{"compound": "HBr adsorbed at a hydroxylated β-Ga2O3(010) surface with 5.8 singly coordinated and 5.8 bridging OH per nm²", "system": "coverage 0.73 per nm², intact", "method": "rev-vdW-DF2//r2SCAN+rVV10", "remark": "not checked against measurements; at best metastable, as a reacted form is lower in r2SCAN+rVV10", "binding energy to the surface (negative if bound) [eV]": -0.31}
{"compound": "Si(111), with one H on each top Si atom", "system": "ordered monolayer of the alkyne C10H18 (Si-H* + R-C≡CH → Si-CH=CHR*, R = octyl), 3.91 molecules per nm², 2 per cell", "method": "rev-vdW-DF2", "number of gauche defects in the tails [per cell]": 0, "average number of bonds between adsorbate and surface, Nb [per molecule]": 1, "average length of the bonds between the molecule's carbon and surface silicon [angstrom]": 1.87}
{"compound": "magnesium-doped Hf0.5Zr0.5O2 in the polar Pca2_1 phase, Mg on 3.12% of cation sites with compensating V_O on 1.56% of O sites", "system": "(001) film at +1% biaxial strain, one quasi-random Zr16Hf15MgO63 cell, single domain, axis 1 the long one and 3 along the polarization as counted from fluorite", "method": "r2SCAN+rVV10", "remark": "not checked against measurements", "effective piezoelectric coefficient d33,f of a clamped film along the film normal [pm/V]": -4.47}
{"compound": "amorphous mixed oxide of indium, gallium and zinc in the atomic proportions 1:1:4", "system": "Ga atom (bonded to 4 O; 3.27 Å from the defect) at an O vacancy holding two H (charge +2; as one H on metal and a hydroxyl; the missing O was bonded to 1 Ga and 2 Zn; nearest metals Ga at 1.8 Å, Zn at 1.9 Å, Zn at 2.9 Å, Ga at 3.3 Å and Zn at 3.4 Å)", "method": "DFT (r2SCAN)", "remark": "such values missed their lab check; a learned potential made the glass", "⁷¹Ga quadrupole coupling constant (C_Q) [MHz]": -8.5, "electric field gradient asymmetry parameter": 0.72}
{"compound": "decomposition of surface-bound Mo(C2H5)F2 to surface-bound Mo(C2H5)F and fluorine adatom on Mo(110)", "method": "rev-vdW-DF2", "remark": "the saddle has no imaginary mode on a rigid slab", "Mo-F bond length in the transition state (breaking bond) [angstrom]": 2.58, "net adsorbate charge at the transition state from Bader analysis [e]": -0.89, "ZPE correction to the forward barrier [eV]": -0.03}
{"compound": "gas-phase addition pathway from MoO2Cl2 + SiH2Cl2 to MoO(SiH2ClO)Cl3", "method": "r2SCAN-D4//ωB97X-D3(BJ)", "remark": "not checked against measurements", "molar reaction enthalpy ΔrH at T = 298 K [kJ mol⁻¹]": -26.2}
{"compound": "a-GaZnO (Ga:Zn = 1:2)", "system": "Zn atom (bonded to 4 O; 2.56 Å from the defect) at interstitial H (charge +1; as a hydroxyl; nearest metals Ga at 2.4 Å, Zn at 2.5 Å, Zn at 2.5 Å, Zn at 2.6 Å and Zn at 2.8 Å)", "method": "DFT (r2SCAN)", "remark": "not checked against measurements; a learned potential made the glass; includes a lasting rearrangement of the glass; without the cell's charged background, about 0.2 eV higher per unit of positive charge; with the core hole its sign may differ", "Zn 1s binding energy shift without final-state effects, relative to the Zn average in the defect-free film [eV]": 0.00, "initial-state Zn 1s core-level binding energy shift relative to the same atom in the defect-free structure [eV]": 0.18}
{"compound": "2H-MoTe2", "space_group": "P63/mmc", "system": "Re on Mo's site, in the growth that favours it most, with chemical potentials relative to the elements of -0.15 eV for Re and -0.54 eV for Mo", "method": "r2SCAN+rVV10 with HSE06 band edges", "remark": "not checked against measurements", "ΔEf(q = +1) with the Fermi energy at the VBM [eV]": 0.18, "ΔEf(q = 0) with the Fermi energy at the VBM [eV]": 1.10, "ΔEf(q = -1) with the Fermi energy at the VBM [eV]": 2.29, "formation energy ΔEf with the Fermi level at the center of the bandgap [eV]": 0.78}
{"compound": "a-GaZnO (Ga:Zn = 1:1)", "system": "H atom (of a hydroxyl; nearest O at 0.997 and 1.69 Å; its O has Ga at 1.83 Å (which has 4 O), Zn at 2.03 Å (4 O)) at interstitial H (charge -1; as a hydroxyl; nearest metals Zn at 2.3 Å, Ga at 2.3 Å, Ga at 2.5 Å, Ga at 3.2 Å and Zn at 3.3 Å)", "method": "DFT (r2SCAN)", "remark": "such values missed their lab check, which had only other elements; a learned potential made the glass; it may ionize in a larger cell; metals trap two of the electrons, and in HSE06 such forms are almost never as stable as charge +1; includes a lasting rearrangement of the glass", "²H NMR quadrupolar coupling parameter C_Q [MHz]": 0.199, "electric field gradient asymmetry parameter": 0.17}
{"compound": "amorphous mixed oxide of indium, gallium and zinc in the atomic proportions 4:2:3", "system": "Zn atom (bonded to 5 O; 3.50 Å from the defect) at an O vacancy holding one H (charge +1; as H on metal; the missing O was bonded to 1 In, 1 Ga and 1 Zn; nearest metals Ga at 1.9 Å, Zn at 2.3 Å, In at 2.6 Å, Zn at 3.0 Å and In at 3.5 Å)", "method": "HSE06 on r2SCAN geometries", "remark": "such values missed their lab check; a learned potential made the glass", "nuclear quadrupole coupling constant C_Q of ⁶⁷Zn [MHz]": -9.2}
{"compound": "SiH2N(C(CH3)(NCH3))(CH3) adsorbed on Co(0001)", "method": "optB88-vdW//rev-vdW-DF2", "remark": "the same calculation in rev-vdW-DF2 missed its lab check", "E_form using CH4, NH3, SiH4 and H2 gases as references [eV]": 1.82}
{"compound": "reaction Rh(acac)(cod)(g) + 63/2 O3(g) → Rh(s) + 11 CO2(g) + 2 CO(g) + 63/2 O2(g) + 19/2 H2O(g)", "system": "acac: acetylacetonate, cod: 1,5-cyclooctadiene", "method": "optB88-vdW//rev-vdW-DF2", "remark": "this method missed its lab check, putting depositions too far uphill", "ΔEel for the reaction [eV]": -105.57, "ΔrG at 200 °C, pi = 1 bar for every gas [eV]": -120.51, "ΔrG at 300 °C, pi = 1 bar for every gas [eV]": -123.69, "ΔrG at 400 °C, pi = 1 bar for every gas [eV]": -126.80}